Q: What does rev-vdW-DF2 with spin-orbit coupling give for an anti-aligned ZrSe2 bilayer with a lateral offset midway between those of AbC AcB and AbC BaC stacking (sites lettered from the bottom, anions in capitals, doped by two symmetric gates, carriers at 300 K, atoms held fixed) (remark: not checked against measurements)?
A: The electronic free energy relative to AbC AcB stacking with 3×10¹³ electrons per cm² is 12.82 meV per unit cell.

Task: estimate the rev-vdW-DF2 result for CH2CNHCH* dissociation to CH2CNHC* + H* at the (111) surface of rhodium (remark: not checked against measurements).
Answer: ΔE_r (each adsorbed species calculated separately) 0.12 eV

Task: estimate the RPBE on r2SCAN+rVV10 geometries result for an isolated Rh atom on unsupported graphene with a tetravacancy centred on one C site, its three neighbours also missing (remark: the same calculation in r2SCAN+rVV10 missed its lab check).
Answer: −ΔE_ads at the most stable site, relative to the free atom 4.06 eV and most favorable site energy, adatom on the perfect sheet as reference -3.16 eV

Q: What does r²SCAN give for an O atom (bonded to 3 Ga; 2.96 Å from the defect) (the higher in shift of 2 such) at an O vacancy (charge 0; the missing O was bonded to 3 Ga; nearest metals Ga at 1.3 Å, Ga at 1.7 Å, Ga at 3.0 Å, Ga at 3.2 Å and Ga at 3.3 Å) in Ga2O3 (amorphous) (remark: not checked against measurements; a learned potential made the glass; includes a lasting rearrangement of the glass; with the core hole its sign may differ)?
A: The O 1s binding energy shift without final-state effects, relative to the O average in the defect-free film is 0.63 eV and the initial-state chemical shift of the O 1s XPS binding energy from the same atom's defect-free value is 0.20 eV.

Q: What does ωB97M-V/SMD//B3LYP-D4 with no outer waters give for the MoO3(C6H4O2)²⁻ ion in water solution (distorted trigonal bipyramidal, singlet, ligand bound by 2 phenolic O; ligand, in any protonation state: catecholate)?
A: The IAO-derived charge on the molybdenum atom is 1.82 e, the intrinsic atomic orbital charge on the catecholate ligand is -1.32 e and the mean IAO partial charge per oxo oxygen is -0.83 e.

Q: What does ωB97X-D3(BJ) give for gaseous W(CO)(PH3)⁺ (sextet, cation of: carbonyl(phosphine)tungsten)?
A: The W–C interatomic distance is 2.156 Å, the W–P interatomic distance is 2.558 Å and the angle subtended at W by C and P is 180 °.

Task: estimate the transition-state theory on rev-vdW-DF2//r2SCAN+rVV10 result for the reaction O-[C3H9Si]* + MoCl5 → O-MoCl4* + [C3H9Si]Cl at a full inhibitor layer of (dimethylamino)trimethylsilane (bound by SiMe3(NMe2) + H* → SiC3H9* + C2H7N; 2.5 per nm²) on amorphous HfO2 with 6.7 OH/nm² (1.19 nm² cell, gas at 10 Pa) (remark: not checked against measurements; an unconfirmed saddle; one patch of a glass that a learned potential made; other bonds change too; with estimated vibrations).
Answer: log10 of the rate constant from the adsorbed state in s⁻¹ at 400 °C 0.0

Task: estimate the optB88-vdW//rev-vdW-DF2 result for SiHF* dissociation to SiH* and F* on C54-phase TiSi2(131) with mixed Si/Ti termination (indexed with a < b < c) (remark: the same calculation in rev-vdW-DF2 missed its lab check; the saddle is mainly another motion than the bond's breaking).
Answer: activation energy from the adsorbed reactant 0.18 eV

Task: estimate the r2SCAN+rVV10 result for one Kr atom on free-standing graphene with a six-atom hole (one ring) whose 6 rim atoms are replaced by O (at the transition state for passing through).
Answer: d_⊥ from the sheet midplane 0.00 Å, distance to the centre of the defect measured parallel to the sheet 0.00 Å, partial charge on Kr (Bader) 0.02 e, minimum Kr(guest)–O(sheet) distance 2.85 Å, pore dilation (average lateral displacement of the closest sheet atoms away from the guest species) 0.03 Å and greatest distance by which a membrane atom is displaced 0.03 Å

Task: estimate the HSE06 ΔSCF on r2SCAN+rVV10 geometries result for a Cl atom (in Cl3Hf; bonded to Hf; Cl-Hf 2.35 Å) of reacted HfCl4 (split into Cl3Hf (on Al and O) and Cl (on Al)) on pristine surface of amorphous Al2O3 (coverage 0.90 per nm²) (remark: its lab check passed, but had no case like this; one small patch, and a learned potential made the glass; other products may be lower).
Answer: Cl 2p3/2 XPS peak position on a binding-energy scale zeroed at the adsorbate-free surface's vacuum level and calibrated with one measured line 205.00 eV

Q: What does RPBE//rev-vdW-DF2 give for Cl adsorbed on the Ni/Si-terminated NiSi(111) surface with 2.6 preadsorbed Si atoms per nm² (1.16 nm² cell) (remark: the same calculation in rev-vdW-DF2 missed its lab check on clean surfaces)?
A: The E_ads (negative if bound) is -3.17 eV and the adsorption energy relative to that on the clean surface (positive = destabilized) is 0.28 eV.

Q: What does B3LYP-D4/C-PCM give for the second transition state in the aqueous cleavage of the Si-Ge bond of Si(GeH3)(OH)2-GeH3 (a cluster model of SiGe) by water (helped by HF) (3 further explicit waters, etchant at 1 mol/L, direct path with no adduct; at this point: 2 H transfers)?
A: The Si–Ge distance to the leaving group is 4.128 Å and the magnitude of the imaginary wavenumber is 1053 cm^-1.

Q: What does scalar-relativistic MP2 give for the Sb–Re pair (neutral atoms, isolated) (lowest electronic state found, relative to the separate atoms) (remark: not checked against measurements; lacks spin-orbit coupling, which matters here; less sure, as one determinant describes the pair poorly)?
A: The interaction energy at a separation of 2.4 Å is -0.957 eV.

Task: estimate the r²SCAN result for H interstitial in 1:2:1 (In:Ga:Zn) amorphous In-Ga-Zn oxide (charge +1, as a hydroxyl whose O is bonded to Zn at 1.92 Å, Zn at 1.99 Å, with the next O 2.61 Å from H) (remark: a learned potential made the glass; this method's wavenumbers just missed their lab check).
Answer: ω(O-H), harmonic stretch 3768 cm^-1, O–H bond length 0.964 Å and net atomic charge of H from Bader analysis 0.56 e

Q: What does rev-vdW-DF2 give for Ir_5/α-cristobalite SiO2(101), F coverage 4.9 per nm² (lowest form found, unreacted with the surface) (remark: the same calculation in r2SCAN+rVV10 missed its lab check)?
A: The energy per atom relative to the bulk metal is 3.57 eV and the per-atom atomisation energy of the adsorbed cluster into gas-phase atoms, leaving the clean slab is 4.14 eV.

Q: What does r2SCAN + Boltzmann transport with a constant mean free path give for tetragonal IrLaSi3 (space group I4mm) (r2SCAN structure) (remark: not checked against measurements)?
A: The [ρ(B) − ρ(0)]/ρ(0) (orbital, B ⊥ J, mean of three axes, Bλ = 100 T nm) is 0.81 %, the [ρ(B) − ρ(0)]/ρ(0) (orbital, B ⊥ J, mean of three axes, Bλ = 1000 T nm) is 31 %, the longitudinal orbital MR (three-axis average, field × mean free path = 100 T nm) is 0.34 % and the longitudinal orbital MR (three-axis average, field × mean free path = 1000 T nm) is 11 %.